At the HSE level, tetragonal magnesium mercury oxide (MgHg4O5) (space group I-4) shows a ΔEf of -0.62 eV per atom.
According to LDA (VWN), AgRhCuSi (space group F-43m) has a DOS within ~0.2 eV of EF of 0.469 states/eV per atom and an average electron speed at the Fermi level of 7.046 10⁵ m/s.
At the SevenNet-0 (machine-learned potential) level, VRuCoSi3 (space group R3m) (-2% biaxial strain in the (0001) plane) shows a strain energy of 1.894 meV per atom and a mean in-plane stress (negative in compression) of -1.066 GPa.
At the SOGGA level, orthorhombic intermetallic Mg3Hf3Ni5Pd (space group Cmm2) shows a cell volume per atom of 15.3 Å³/atom.